Calculated properties

compound; symmetry; case; functional; remark; result; experiment
GeS; -; sheet, +1% biaxial strain in its plane; HSE06@PBE; -; ionization energy 5.60 eV; -
ZrHfO4 (zirconium hafnium oxide); P21/c, #14; in the ZrTiO4 lattice; PBEsol; -; mean electron effective mass 0.64 m_e; -
Ca-Y compound CaY; Pm-3m, #221; -; PBE; -; "density of states within about 0.2 eV of the Fermi level 1.674 states/eV per atom; mean Fermi velocity 2.335 10⁵ m/s; shear modulus (Hill average) 12.61 GPa; Young's modulus (Hill average) 32.86 GPa; elastic constant C11 33.43 GPa; elastic constant C12 25.01 GPa"; -
Ti2NbC2N; I4mm; -; PBEsol; -; density of states within about 0.2 eV of the Fermi level 0.349 states/eV per atom; -
cristobalite-type germanium dioxide; P41212, #92; +2% (001) biaxial strain; HSEsol; -; calculated smallest direct gap 4.843 eV; unstrained GeO2 (rutile, P42/mnm): band gap 4.68 eV
mercury sulfide (HgS); P63mc, #186; under biaxial strain of +2.25% in the (0001) plane, other dimensions fixed; PET-MAD-S 1.6 (machine-learned potential); -; "energy relative to the unstrained cell 9.549 meV/atom; mean in-plane stress, positive in tension 2.494 GPa"; -
Ti4Al2CP; P-3m1, #164; -; PBE; -; density of states at the Fermi level 0.572 states/eV per atom; -
AgSbS2; R3m; -; PBEsol; without LO-TO splitting; highest zone-center phonon frequency 343 cm-1; -
Cu4WO4 (copper tungsten oxide); I4/mmm, #139; -; r2SCAN; doubtful: it includes the strain energy of another functional's geometry; formation energy -0.86 eV/atom; -
Ca2TiMnO6 (calcium titanium manganese oxide); P4/mmm, #123; -; PET-OMat-S (machine-learned potential); not the ground state; volume 11.4 Å³/atom; -
titanium dioxide (TiO2); I41/amd, #141; in the HfO2 lattice; LDA (VWN); -; calculated band gap 1.84 eV; unstrained TiO2 (rutile, P42/mnm): band gap 3.02 eV
RbBe2BO3F2; R32, #155; -1.2% (0001) biaxial strain; PBEsol; -; strain normal to the (0001) plane 1.479 %; -